{"compound": "NaPu3S4", "space_group": "Cmmm, #65", "method": "DFT-r2SCAN", "nearest neighbours (Pu–S) [Å]": 2.83, "nearest neighbours (Na–S) [Å]": 2.85}
{"compound": "BaPt3Au2", "space_group": "P6/mmm", "method": "DFT-r2SCAN", "nearest neighbours (Pt–Au) [Å]": 2.76, "nearest neighbours (Ba–Au) [Å]": 3.24}
{"compound": "YAg5", "space_group": "C2/m, #12", "method": "DFT-r2SCAN", "states at the Fermi level [per eV per atom]": 0.42}
{"compound": "Sr2Pt4AlGe3", "space_group": "P-4m2", "method": "DFT-r2SCAN", "permittivity at 633 nm (ε1)": -8.3, "permittivity at 633 nm (ε2)": 12}
{"compound": "MgSnF4", "space_group": "C2, #5", "system": "Sn-119 Mossbauer data", "method": "r²SCAN+rVV10", "isomer shift against CaSnO3 or SnO2 (Sn) [mm/s]": 3.59, "quadrupole splitting (Sn) [mm/s]": 1.87, "field gradient Vzz (Sn) [×10²¹ V/m²]": -21.8, "field gradient's asymmetry (Sn)": 0.47}
{"compound": "AgTaO(SeO3)2", "space_group": "Cmcm", "method": "r²SCAN+rVV10", "electrons per atom (filled shells, O 2p)": 4.8, "band centre from the valence band top (filled shells, O 2p) [eV]": -3.91}
{"compound": "Mn2HfSe6", "space_group": "C2/m, #12", "method": "r²SCAN+rVV10", "calculated least direct gap slope with log volume [eV]": 0.42, "log moment slope with log volume": 0.31, "hydrostatic bulk modulus [GPa]": 27.5}
{"compound": "Y2MnGa8", "space_group": "P4/mmm, #123", "method": "DFT-r2SCAN", "electrons per atom (filled shells, Ga 4p)": 2.0, "band centre from the Fermi level (filled shells, Ga 4p) [eV]": -3.28}
{"compound": "CaSbS2Br", "space_group": "C2/m, #12", "method": "r²SCAN+rVV10 shifted to the HSE06 gap", "calculated onset above band gap [eV]": 0.39, "onset of direct absorption at 10 per μm [eV]": 3.30, "direct absorption at 589 nm [per μm]": 0.00, "efficiency of an ideal solar cell 0.5 μm thick by direct absorption [%]": 9.1}
{"compound": "C22H20CuN4O6", "space_group": "P-1, #2", "method": "DFT-HSE06", "calculated least direct gap [eV]": 3.35}
{"compound": "Y3CuSe6", "space_group": "P21/m", "method": "DFT-r2SCAN", "energy above hull [meV/atom]": 22, "cohesive energy [eV/atom]": 4.81, "density [g/cm³]": 5.75}
{"compound": "Eu2(CN2)Cl2", "space_group": "C2/m, #12", "method": "DFT-r2SCAN", "quadrupole coupling size (Cl) [MHz]": 2.02, "highest NQR line (Cl) [MHz]": 1.01}
{"compound": "IrPSe", "space_group": "Pca21", "method": "DFT-r2SCAN", "mean electron mass [m_e]": 0.65}
{"compound": "LaAu7Ga5", "space_group": "Imm2, #44", "method": "DFT-r2SCAN", "resistivity times mean free path along worst axis [×10⁻¹⁶ Ω m²]": 31.4}
{"compound": "Ba2Ni2Sn2N", "space_group": "C2/m", "method": "DFT-r2SCAN", "mean Bader charge (Ba) [e]": 1.28, "mean Bader charge (Ni) [e]": -0.26, "mean Bader charge (Sn) [e]": -0.35, "mean Bader charge (N) [e]": -1.33}
{"compound": "Sr2Ni4InSb3", "space_group": "P-4m2", "method": "DFT-r2SCAN", "states at the Fermi level [per eV per atom]": 0.57}
{"compound": "Ti6RhZn", "space_group": "Pm-3, #200", "method": "DFT-r2SCAN", "states at the Fermi level [per eV per atom]": 0.82}
{"compound": "Y3PdPtAgIn3", "space_group": "P-6, #174", "method": "DFT-r2SCAN", "states at the Fermi level [per eV per atom]": 0.48}
{"compound": "Zr4AuZnC2", "space_group": "P-6m2, #187", "method": "DFT-r2SCAN", "states at the Fermi level per eV per atom of its element (Zr 4d)": 0.80, "states at the Fermi level per eV per atom of its element (Au 5d)": 0.084, "states at the Fermi level per eV per atom of its element (Zn 3d)": 0.011, "states at the Fermi level per eV per atom of its element (C 2p)": 0.14}
{"compound": "Hf3Sn2S8", "space_group": "C2/m", "method": "DFT-r2SCAN", "elastic constant (C11) [GPa]": 27.6, "elastic constant (C12) [GPa]": 7.4, "elastic constant (C13) [GPa]": 16.9, "elastic constant (C22) [GPa]": 94.0, "elastic constant (C23) [GPa]": 32.9, "elastic constant (C33) [GPa]": 84.3}
{"compound": "Ag3InBr8", "space_group": "C2/m, #12", "method": "r²SCAN+rVV10", "mean Bader charge (Ag) [e]": 0.62, "mean Bader charge (In) [e]": 1.52, "mean Bader charge (Br) [e]": -0.42}
{"compound": "C5H7N3O2", "space_group": "P-1", "method": "r²SCAN+rVV10", "electrons per atom (filled shells, C 2p)": 2.7, "band centre from the valence band top (filled shells, C 2p) [eV]": -4.72, "electrons per atom (filled shells, H 1s)": 0.7, "band centre from the valence band top (filled shells, H 1s) [eV]": -4.78, "electrons per atom (filled shells, O 2p)": 4.4, "band centre from the valence band top (filled shells, O 2p) [eV]": -3.18}
{"compound": "Au4BiSb", "space_group": "F-43m, #216", "method": "DFT-r2SCAN", "mean Bader basin volume (Au) [Å³]": 19.8, "mean Bader basin volume (Bi) [Å³]": 23.7, "mean Bader basin volume (Sb) [Å³]": 24.3}
{"compound": "LiCa2NpSe4", "space_group": "P2/m, #10", "method": "r²SCAN+rVV10", "nearest neighbours (Li–Se) [Å]": 2.86, "nearest neighbours (Np–Se) [Å]": 2.90, "nearest neighbours (Ca–Se) [Å]": 2.92}